Calculated properties

Task: estimate the r2SCAN result for Pd9NiAg2 (space group P4/mmm, No. 123) (under biaxial strain of -3% in the (001) plane) (remark: doubtful).
Answer: atomic volume 14.7 A^3/atom

Q: What does SevenNet-0+D3(BJ) (machine-learned potential) give for TiP2O6F2 (space group P-3, No. 147) (at 1.5 GPa) (remark: doubtful)?
A: The atomic volume is 12.2 A^3/atom.